DFT results

| Formula | Symmetry | System | Method | Cutoff frequency for 50% of the phonon heat transport [1/cm] | Cutoff frequency for 90% of the phonon heat transport [1/cm] |
|---|---|---|---|---|---|
| Au<sub>3</sub>Bi<sub>4</sub>Gd<sub>3</sub> | #220 | 600 K | r2SCAN+rVV10 | 22 | 57 |
| ordered Mg<sub>0.5</sub>Hg<sub>0.5</sub>SiAs<sub>2</sub> | #82 | 600 K | r²SCAN | 31 | 127 |